DFT results

amorphous InGaZnO4 generated with a cooling rate of 3 K/ps, O atom (bonded to 1 In, 1 Ga and 2 Zn; 3.14 Å from the defect) at an O vacancy (charge 0; the missing O was bonded to 1 Ga and 2 Zn; nearest metals Zn at 1.5 Å, Ga at 1.7 Å, Zn at 1.9 Å, Zn at 3.2 Å and Zn at 3.5 Å) by HSE06 on r²SCAN geometries (remark: such values missed their lab check; a learned potential made the glass) -> nuclear quadrupole coupling constant C_Q of ¹⁷O -3.24 MHz
amorphous oxide with a metal composition of In:Ga:Zn = 3:1:2, O atom (bonded to 3 In and 1 Zn at 2.01 to 2.23 Å), pristine structure from quench run 4 by DFT-r2SCAN (remark: such values missed their lab check; a learned potential made the glass) -> nuclear quadrupole coupling constant C_Q of ¹⁷O -1.68 MHz, electric-field-gradient (EFG) asymmetry η 0.48
amorphous oxide with a metal composition of In:Ga:Zn = 4:1:1, O atom (bonded to 2 In and 2 Zn; 3.49 Å from the defect) at an O vacancy holding one H (charge +1; as H on metal; the missing O was bonded to 4 In; nearest metals In at 2.0 Å, In at 2.1 Å, In at 2.2 Å, In at 2.8 Å and In at 3.7 Å) by LAK on r²SCAN geometries (remark: such values missed their lab check; a learned potential made the glass) -> nuclear quadrupole coupling constant C_Q of ¹⁷O -2.88 MHz
amorphous oxide with a metal composition of In:Ga:Zn = 2:2:1, O atom (bonded to 3 In and 1 Zn; 3.80 Å from the defect) at interstitial H (charge -1; as H on metal; nearest metals Zn at 1.9 Å, In at 1.9 Å, In at 2.1 Å, In at 3.2 Å and In at 3.3 Å) by DFT-r2SCAN (remark: such values missed their lab check; a learned potential made the glass; usually not the lowest form at this charge) -> nuclear quadrupole coupling constant C_Q of ¹⁷O -1.13 MHz, electric-field-gradient (EFG) asymmetry η 0.88
amorphous In-Ga oxide (In:Ga = 1:5), O atom (bonded to 1 In and 2 Ga; 2.72 Å from the defect) at interstitial H (charge -1; as H on metal; nearest metals Ga at 1.7 Å, Ga at 1.8 Å, Ga at 2.3 Å, Ga at 2.8 Å and In at 3.3 Å) by HSE06 on r²SCAN geometries (remark: such values missed their lab check; a learned potential made the glass; usually not the lowest form at this charge) -> nuclear quadrupole coupling constant C_Q of ¹⁷O 6.59 MHz
amorphous ternary oxide containing indium and zinc in a mole ratio of 1 to 3, O atom (neighbours Zn at 1.95 Å (which has 3 O), Zn at 1.98 Å (4 O), In at 2.09 Å (5 O), In at 2.13 Å (6 O); 2.78 Å from the defect) at an O vacancy (charge 0; the missing O was bonded to 2 In and 2 Zn; nearest metals Zn at 1.6 Å, In at 2.0 Å, Zn at 2.2 Å, In at 2.6 Å and Zn at 2.7 Å) by HSE06 on r²SCAN geometries (remark: such values missed their lab check; a learned potential made the glass; it may ionize in a larger cell) -> nuclear quadrupole coupling constant C_Q of ¹⁷O 4.41 MHz, electric-field-gradient (EFG) asymmetry η 0.38
amorphous ternary oxide containing indium and gallium in a mole ratio of 2 to 1, O atom (bonded to 3 In; 3.95 Å from the defect) at interstitial H (charge -1; as H on metal; nearest metals Ga at 1.5 Å, Ga at 2.6 Å, Ga at 2.9 Å, In at 2.9 Å and In at 3.3 Å) by LAK on r²SCAN geometries (remark: such values missed their lab check; a learned potential made the glass; usually not the lowest form at this charge; includes a lasting rearrangement of the glass) -> nuclear quadrupole coupling constant C_Q of ¹⁷O 4.66 MHz
amorphous ternary oxide containing gallium and zinc in a mole ratio of 1 to 5, O atom (bonded to 1 Ga and 3 Zn; 3.85 Å from the defect) at an O vacancy (charge 0; the missing O was bonded to 1 Ga and 2 Zn; nearest metals Ga at 1.6 Å, Zn at 1.7 Å, Zn at 2.4 Å, Zn at 2.8 Å and Zn at 2.8 Å) by DFT-r2SCAN (remark: such values missed their lab check; a learned potential made the glass) -> nuclear quadrupole coupling constant C_Q of ¹⁷O -3.02 MHz, electric-field-gradient (EFG) asymmetry η 0.25
amorphous oxide with a metal composition of In:Ga:Zn = 1:1:2, O atom (bonded to 2 In, 1 Ga and 1 Zn; 3.37 Å from the defect) at an O vacancy holding two H (charge +2; as one H on metal and a hydroxyl; the missing O was bonded to 2 In and 2 Zn; nearest metals Zn at 1.8 Å, In at 2.1 Å, In at 2.4 Å, Zn at 3.0 Å and Ga at 3.4 Å) by HSE06 on r²SCAN geometries (remark: such values missed their lab check; a learned potential made the glass; the sign means little, as η is near 1) -> nuclear quadrupole coupling constant C_Q of ¹⁷O -2.09 MHz
amorphous In-Zn oxide (In:Zn = 2:1), O atom (bonded to 4 In; 3.44 Å from the defect) at an O vacancy holding one H (charge +1; as H on metal; the missing O was bonded to 3 In; nearest metals In at 1.8 Å, In at 2.1 Å, In at 3.5 Å, In at 3.6 Å and In at 3.6 Å) by HSE06 on r²SCAN geometries (remark: such values missed their lab check; a learned potential made the glass; includes a lasting rearrangement of the glass) -> nuclear quadrupole coupling constant C_Q of ¹⁷O -2.56 MHz
amorphous oxide with a metal composition of In:Ga:Zn = 1:3:2, O atom (bonded to 1 In, 1 Ga and 2 Zn at 1.89 to 2.25 Å), pristine structure from quench run 7 by DFT-r2SCAN (remark: such values missed their lab check; a learned potential made the glass) -> nuclear quadrupole coupling constant C_Q of ¹⁷O 1.69 MHz, electric-field-gradient (EFG) asymmetry η 0.55
amorphous In-Ga-Zn oxide (In:Ga:Zn = 1:1:4), O atom (bonded to 4 Zn at 1.92 to 2.06 Å), defect-free, quenched sample 3 by LAK on r²SCAN geometries (remark: such values missed their lab check; a learned potential made the glass; the sign means little, as η is near 1) -> nuclear quadrupole coupling constant C_Q of ¹⁷O -2.50 MHz
amorphous In-Ga-Zn oxide (In:Ga:Zn = 2:1:1), O atom (bonded to 3 In and 1 Ga; 3.49 Å from the defect) at an O vacancy (charge 0; the missing O was bonded to 2 In and 1 Ga; nearest metals Ga at 1.6 Å, In at 1.7 Å, In at 2.2 Å, Zn at 3.8 Å and In at 3.9 Å) by LAK on r²SCAN geometries (remark: such values missed their lab check; a learned potential made the glass) -> nuclear quadrupole coupling constant C_Q of ¹⁷O 2.59 MHz
amorphous In-Ga-Zn oxide (In:Ga:Zn = 3:2:1), O atom (bonded to 1 In, 2 Ga and 1 Zn; 3.18 Å from the defect) at an O vacancy (charge 0; the missing O was bonded to 2 In and 2 Ga; nearest metals In at 1.9 Å, Ga at 2.2 Å, In at 2.3 Å, Ga at 2.4 Å and In at 2.9 Å) by DFT-r2SCAN (remark: such values missed their lab check; a learned potential made the glass) -> nuclear quadrupole coupling constant C_Q of ¹⁷O 3.15 MHz, electric-field-gradient (EFG) asymmetry η 0.33
amorphous oxide with a metal composition of In:Ga:Zn = 5:1:3, O atom (bonded to 2 In and 1 Zn; 3.15 Å from the defect) at an O vacancy holding one H (charge +1; as H on metal; the missing O was bonded to 1 Ga and 2 Zn; nearest metals Ga at 1.8 Å, Zn at 2.0 Å, Zn at 2.3 Å, Zn at 2.9 Å and Zn at 3.2 Å) by DFT-r2SCAN (remark: such values missed their lab check; a learned potential made the glass) -> nuclear quadrupole coupling constant C_Q of ¹⁷O 5.66 MHz, electric-field-gradient (EFG) asymmetry η 0.55
amorphous-phase In2O3, O atom (bonded to 3 In at 2.09 to 2.24 Å), pristine structure from quench run 3 by LAK on r²SCAN geometries (remark: such values missed their lab check; a learned potential made the glass; the sign means little, as η is near 1) -> nuclear quadrupole coupling constant C_Q of ¹⁷O -4.26 MHz
amorphous Ga-Zn oxide (Ga:Zn = 2:1), O atom (bonded to 3 Ga; 2.50 Å from the defect) at an O vacancy holding one H (charge +1; as H on metal; the missing O was bonded to 3 Ga; nearest metals Ga at 1.8 Å, Ga at 2.0 Å, Ga at 2.3 Å, Ga at 3.3 Å and Zn at 3.4 Å) by LAK on r²SCAN geometries (remark: such values missed their lab check; a learned potential made the glass) -> nuclear quadrupole coupling constant C_Q of ¹⁷O 5.10 MHz
amorphous In-Zn oxide (In:Zn = 1:1), O atom (neighbours Zn at 2.04 Å (which has 4 O), Zn at 2.07 Å (4 O), In at 2.15 Å (5 O), In at 2.21 Å (6 O); 2.74 Å from the defect) at an O vacancy (charge 0; the missing O was bonded to 2 In and 2 Zn; nearest metals Zn at 1.6 Å, In at 2.0 Å, Zn at 2.1 Å, In at 2.3 Å and Zn at 3.4 Å) by LAK on r²SCAN geometries (remark: such values missed their lab check; a learned potential made the glass; it may ionize in a larger cell) -> nuclear quadrupole coupling constant C_Q of ¹⁷O 2.31 MHz, electric-field-gradient (EFG) asymmetry η 0.80
amorphous In-Ga-Zn oxide (In:Ga:Zn = 4:2:3), O atom (bonded to 1 In and 3 Zn; 3.87 Å from the defect) at an O vacancy holding one H (charge +1; as H on metal; the missing O was bonded to 1 In, 1 Ga and 1 Zn; nearest metals Ga at 1.8 Å, In at 2.1 Å, Zn at 2.4 Å, In at 3.2 Å and Zn at 3.3 Å) by DFT-r2SCAN (remark: such values missed their lab check; a learned potential made the glass; the sign means little, as η is near 1) -> nuclear quadrupole coupling constant C_Q of ¹⁷O -1.64 MHz, electric-field-gradient (EFG) asymmetry η 0.97
amorphous In-Ga-Zn oxide (In:Ga:Zn = 1:3:6), O atom (bonded to 1 In, 1 Ga and 2 Zn; 3.99 Å from the defect) at interstitial H (charge +1; as a hydroxyl; nearest metals Zn at 2.4 Å, Zn at 2.5 Å, Zn at 2.7 Å, Ga at 2.9 Å and In at 2.9 Å) by DFT-r2SCAN (remark: such values missed their lab check; a learned potential made the glass) -> nuclear quadrupole coupling constant C_Q of ¹⁷O -3.19 MHz, electric-field-gradient (EFG) asymmetry η 0.27
amorphous In-Ga-Zn oxide (In:Ga:Zn = 1:2:1), O atom (bonded to 2 Ga and 1 Zn; 3.80 Å from the defect) at interstitial H (charge -1; as H on metal; nearest metals Ga at 1.5 Å, Ga at 2.7 Å, In at 2.8 Å, Ga at 3.0 Å and Ga at 3.0 Å) by DFT-r2SCAN (remark: such values missed their lab check; a learned potential made the glass; usually not the lowest form at this charge; includes a lasting rearrangement of the glass) -> nuclear quadrupole coupling constant C_Q of ¹⁷O 5.65 MHz, electric-field-gradient (EFG) asymmetry η 0.43
amorphous ternary oxide containing indium and gallium in a mole ratio of 3 to 1, O atom (bonded to 4 In; 3.48 Å from the defect) at an O vacancy (charge +2; the missing O was bonded to 2 In and 2 Ga; nearest metals In at 2.2 Å, Ga at 2.4 Å, In at 2.5 Å, Ga at 2.6 Å and Ga at 3.4 Å) by LAK on r²SCAN geometries (remark: such values missed their lab check; a learned potential made the glass; includes a lasting rearrangement of the glass) -> nuclear quadrupole coupling constant C_Q of ¹⁷O -1.77 MHz
amorphous ternary oxide containing indium and gallium in a mole ratio of 1 to 1, O atom (bonded to 3 In; to 3 In and 1 Ga without the defect; 1.62 Å from the defect) at interstitial H (charge -1; as a hydroxyl; nearest metals Ga at 2.5 Å, In at 2.6 Å, In at 2.8 Å, In at 2.9 Å and In at 3.0 Å) by LAK on r²SCAN geometries (remark: such values missed their lab check; a learned potential made the glass; metals trap two of the electrons, and in HSE06 such forms are almost never as stable as charge +1; includes a lasting rearrangement of the glass) -> nuclear quadrupole coupling constant C_Q of ¹⁷O 3.22 MHz
amorphous In-Ga-Zn oxide (In:Ga:Zn = 10:1:1), O atom (bonded to 3 In at 2.05 to 2.21 Å), defect-free, quenched sample 1 by r²SCAN with semicore states (remark: such values missed their lab check; a learned potential made the glass) -> nuclear quadrupole coupling constant C_Q of ¹⁷O 5.62 MHz
amorphous oxide with a metal composition of In:Ga:Zn = 2:1:2, O atom (bonded to 2 In and 1 Zn; 3.86 Å from the defect) at interstitial H (charge -1; as a hydroxyl; nearest metals Zn at 2.3 Å, Ga at 2.5 Å, Ga at 2.5 Å, Zn at 2.6 Å and Zn at 2.8 Å) by LAK on r²SCAN geometries (remark: such values missed their lab check; a learned potential made the glass; metals trap two of the electrons, and in HSE06 such forms are almost never as stable as charge +1) -> nuclear quadrupole coupling constant C_Q of ¹⁷O 4.46 MHz
amorphous-phase Ga2O3, O atom (bonded to 3 Ga; 2.69 Å from the defect) at an O vacancy (charge +2; the missing O was bonded to 4 Ga; nearest metals Ga at 2.1 Å, Ga at 2.2 Å, Ga at 2.3 Å, Ga at 2.4 Å and Ga at 3.3 Å) by HSE06 on r²SCAN geometries (remark: such values missed their lab check; a learned potential made the glass) -> nuclear quadrupole coupling constant C_Q of ¹⁷O 6.66 MHz
amorphous In-Ga-Zn oxide (In:Ga:Zn = 2:1:3), O atom (bonded to 1 Ga and 2 Zn; to 1 In, 1 Ga and 1 Zn without the defect; 3.02 Å from the defect) at interstitial H (charge -1; as a hydroxyl; nearest metals Zn at 2.4 Å, Ga at 2.5 Å, In at 2.7 Å, In at 2.7 Å and In at 2.7 Å) by HSE06 on r²SCAN geometries (remark: such values missed their lab check; a learned potential made the glass; metals trap two of the electrons, and in HSE06 such forms are almost never as stable as charge +1; includes a lasting rearrangement of the glass) -> nuclear quadrupole coupling constant C_Q of ¹⁷O -1.70 MHz